InCrAsO6 in P42nm was studied in r²SCAN+U shifted to the HSE06 gap, where its refractive index at 589 nm (across c) equals 2.88 and its refractive index at 589 nm (along c) equals 2.49.